Computed values

- underdense amorphous InGaZnO4 of density 4.75 g/cm³, In atom (neighbours O at 2.13, 2.14, 2.14, 2.23 and 2.29 Å; H at 1.90 Å; nearest metal Zn at 2.99 Å; 1.9 Å from the defect) at interstitial H (charge -1; as H on metal; nearest metals In at 1.9 Å, In at 1.9 Å, Ga at 3.2 Å, Ga at 3.2 Å and Zn at 3.3 Å): HSE06 on r2SCAN geometries (remark: such values missed their lab check, which had only other elements; a learned potential made the glass; usually not the lowest form at this charge; includes a lasting rearrangement of the glass; the sign means little, as η is near 1) ¹¹⁵In nuclear quadrupole coupling constant (C_Q) 77 MHz, quadrupolar asymmetry 0.95